RPBE//rev-vdW-DF2 predicts that the surface reaction SiBr3CH3(a) → SiBr2CH3(a) + Br(a) on the Si termination of hexagonal MoSi2(10-11) (remark: not checked against measurements; the surface itself rearranges) has a reaction energy at infinite separation of the adsorbed species of -0.48 eV.
DFT (LDA) gives SrZrO3 (perovskite, 8 f.u. cell, 1 La in place of Sr, 1 N in place of O) (lowest-energy configuration found, zero stress, space group Pm, pseudocubic axes with a ≤ b ≤ c) (remark: the same calculation in r2SCAN+rVV10 missed its lab check; the cell is polar, so this may be a frozen ferroelectric's response) a wavenumber of the soft transverse optical phonon polarised along a of 151 1/cm, a soft-mode frequency along the b axis of 157 1/cm, a soft-mode wavenumber along c of 110 1/cm, a soft-mode share of the a-axis lattice permittivity of 0.13, a ratio of the soft-mode dielectric strength to the ionic permittivity along b of 0.15 and a ratio of the soft-mode dielectric strength to the ionic permittivity along c of 0.21.
PBEsol with spin–orbit coupling + Landauer transport predicts that the Σ73 (11 -3 4)[11-2] symmetric tilt grain boundary in bcc Ta (remark: the same calculation in r2SCAN missed its lab check; may include another fault beside the boundary; a lower structure may exist; may depend on the cell's size) has an areal resistance of 0.900 fΩ m², an average reflection probability R of 61.6 % and an areal Landauer conductance of 0.6843 ×10¹⁵ S/m².
rev-vdW-DF2 on r²SCAN+rVV10 geometries predicts that one Ga atom on free-standing monolayer 1T-HfSe2 with two Se vacancies, one in each face and as close as they can be (remark: the same calculation in r2SCAN+rVV10 missed its lab check; may not be converged; the empty opening is metastable) has a transition-state energy for penetration relative to the free atom of -2.16 eV and a ΔETS for passing through the sheet (ref. adatom on pristine sheet) of 0.09 eV.